| Formula | Symmetry | Case | Functional | Remark | Result |
|---|---|---|---|---|---|
| AlO₄W | No. 12 | - | r²SCAN+U | - | electron Fröhlich parameter αe 3.82; electron polaron binding energy Ep 331 meV; conduction-band polaron mass 11 m₀; average LO phonon energy 83 meV |
| AgMg2AlTe4 | I-42m | electrons | HSE06 + SOC | - | S at carrier concentration 1e+18 cm⁻³ and T = 600 K -362 uV/K; S at carrier concentration 1e+19 cm⁻³ and T = 600 K -179 uV/K; S at carrier concentration 1e+20 cm⁻³ and T = 600 K -95 uV/K |
| AlInO₆Te | No. 163 | 300 K | DFT-r2SCAN | - | lattice thermal conductivity κL 16 W m⁻¹ K⁻¹; κ_lat without phonon-isotope scattering 16 W m⁻¹ K⁻¹; phonon thermal conductivity for a grain size of 100 nm 8.7 W m⁻¹ K⁻¹; phonon thermal diffusivity Dph 6.0 mm²/s; CV/V 2.62 MJ/(m³ K); heat-capacity-weighted anharmonic phonon linewidth as a percentage of frequency 0.79 |
| AuPdPtTi | No. 119 | - | DFT-r2SCAN | - | energy below which phonons contribute half of the electrical resistivity at 77 K 14 meV |
| CuS₇SnY₃ | No. 173 | - | DFT-r2SCAN | - | single-axis rms displacement u_rms (Y, 298 K) 0.101 Å; single-axis rms displacement u_rms (Cu, 298 K) 0.126 Å; single-axis rms displacement u_rms (Sn, 298 K) 0.093 Å; single-axis rms displacement u_rms (S, 298 K) 0.097 Å |
| BaPH | R3m | - | DFT-r2SCAN | - | lattice vibrational free energy at 50 K 80 meV per atom; lattice vibrational free energy at 100 K 76 meV per atom; lattice vibrational free energy at 200 K 58 meV per atom; lattice vibrational free energy at 298 K 32 meV per atom; lattice vibrational free energy at 600 K -87 meV per atom; lattice vibrational free energy at 1000 K -296 meV per atom |
| AsDyS | No. 62 | - | r²SCAN + SOC | The undoped crystal's own electrons and holes change the coefficient by 10 μV/K or more up to 10¹⁹ per cm³ at 300 K, up to 10¹⁹ at 600 K and up to 10²⁰ at 900 K, and the second set's often at heavier doping and lower temperature too. Those values, of which some even have their sign reversed, hang on the gap, and on giving electrons and holes the same relaxation time. r2SCAN usually makes a gap too narrow. In the DFT code and without spin-orbit coupling, HSE06 gives these bands a gap of 0.03 eV | ni(300 K) 3.2e+18 per cm³; ni(600 K) 1.5e+19 per cm³; ni(900 K) 3.2e+19 per cm³ |
| Aurivillius-phase Bi₂Nb₂O₉Pb | No. 36 | - | DFT-r2SCAN | - | average on-site harmonic force constant for lead 101 N/m; average on-site harmonic force constant for bismuth 185 N/m; average on-site harmonic force constant for niobium 475 N/m; average on-site harmonic force constant for oxygen 177 N/m |
| MnGa2S4 | I-4 | - | DFT-r2SCAN | - | specific isochoric heat capacity cv at T = 298 K 0.483 J/g·K |
| NiO₈V₃ | No. 1 | - | r²SCAN+U and HSE06 | signs depend on the cell's orientation | e31 0.61 C/m2; e32 0.23 C/m2; e33 1.09 C/m2; e34 -0.31 C/m2; e35 0.06 C/m2; e36 0.17 C/m2 |
| O₄TaY | No. 14 | - | DFT-r2SCAN | - | u_rms(O) along a at 298 K 0.084 Å; square root of the b-axis mean-square displacement of O at 298 K 0.082 Å; u_rms,∥c(O, 298 K) 0.076 Å |
| O₇Rb₂Se₂ | No. 15 | - | DFT-r2SCAN | - | ε(0) 6 |